La$_5$P$_2$Sn$_2$ (Cmce, No. 64) was studied in r2SCAN+rVV10, where its mean imaginary part of the interband dielectric function from 800 to 2500 nm equals 21.

Cl$_4$HV (C2/c, No. 15) was studied in r2SCAN+U+rVV10 shifted to the HSE06 gap, where its photon energy at which the direct absorption coefficient reaches 1 μm⁻¹ equals 2.79 eV, its calculated absorption edge offset above E$_g$ equals 0.00 eV, its photon energy at which the direct absorption coefficient reaches 10 μm⁻¹ equals 4.06 eV, its 589 nm absorption coefficient due to k-conserving transitions equals 0.00 per μm and its ideal PCE at 0.5 μm absorber thickness (direct transitions only) equals 5.7 %.